First-principles data

According to r2SCAN+SOC, HfZr2TiN2 (hafnium zirconium titanium nitride) (Amm2) has a density of states within about 0.4 eV of the Fermi level of 0.469 states/eV per atom. According to HSE12, TaZr3Ti2N6 (P-3m1) has a density of states within about 0.4 eV of the Fermi level of 0.310 states/eV per atom. According to HSE06, intermetallic Sc2PdAuAg2 (Amm2) has a density of states within about 0.4 eV of the Fermi level of 0.388 states/eV per atom and an energy of mixing from ScAuAg and ScPdAg in the I4mm structure of -2.320 meV/atom. According to SCAN+rVV10, TaRuVN3 (tantalum ruthenium vanadium nitride) (P3) has a density of states within about 0.4 eV of the Fermi level of 0.515 states/eV per atom. According to LDA, Y6AlGaCN (F-43m) has a density of states within about 0.4 eV of the Fermi level of 0.318 states/eV per atom and an energy of mixing from Y6AlGaN2 and Y6AlGaC2 in the Fm-3m structure of -9.555 meV/atom. According to r2SCAN, intermetallic ScPt2Cd (Fmmm) has a density of states within about 0.4 eV of the Fermi level of 0.340 states/eV per atom and a highest zone-centre vibration of the computed cell of 270.6 cm⁻¹. According to PBEsol+SOC, TiCoS2 (titanium cobalt sulfide) (P-31m) has a density of states within about 0.4 eV of the Fermi level of 0.960 states/eV per atom, a largest spin moment on one atom of 1.700 μB and a largest orbital moment on one atom, in size of 0.126 μB. According to HSE06, W2TiCuAl8 (P312) has a density of states within about 0.4 eV of the Fermi level of 0.405 states/eV per atom. At the HSE12s level, V3Cr2W7 (Immm) (+3.6% biaxial strain in the (100) plane) shows a density of states within about 0.4 eV of the Fermi level of 0.444 states/eV per atom, an energy relative to the unstrained cell of 44.47 meV/atom and a mean in-plane stress, positive in tension of 12.49 GPa. According to HSE06, intermetallic RuRhAu2 (F222) has a density of states within about 0.4 eV of the Fermi level of 0.784 states/eV per atom, a highest zone-centre vibration of the computed cell of 204.8 cm⁻¹ and an energy of mixing from RhAu and RuAu in the I41/amd structure of 71.07 meV/atom. At the PBEsol level, intermetallic Zr2Pd (C2/m) (remark: doubtful: it relaxed to a cell whose proportions differ from the given one's by over 8%) shows a density of states within about 0.4 eV of the Fermi level of 0.707 states/eV per atom and a highest zone-centre vibration of the computed cell of 226.1 cm⁻¹. According to r2SCAN, intermetallic Y6Co4NiPd (I4/mmm) (ε = +2.4% along [100], all other strain components zero) has a density of states within about 0.4 eV of the Fermi level of 0.478 states/eV per atom, a spin polarisation near the Fermi level of 18.57 %, a largest spin moment on one atom of 1.392 μB, an energy relative to the unstrained cell of 5.109 meV/atom and a uniaxial stress, positive in tension of 3.307 GPa.